First-principles data

| formula | case | functional | remark | ¹⁷O quadrupole coupling constant (C_Q) [MHz] |
|---|---|---|---|---|
| amorphous form of InGaZnO₄ | O atom (bonded to 1 In, 2 Ga and 1 Zn; 3.96 Å from the defect) at interstitial H (charge -1; as H on metal; nearest metals Ga at 1.6 Å, Ga at 2.1 Å, Zn at 3.3 Å, In at 3.3 Å and Ga at 3.3 Å) | LAK on r2SCAN geometries | such values missed their lab check; a learned potential made the glass; usually not the lowest form at this charge | -3.27 |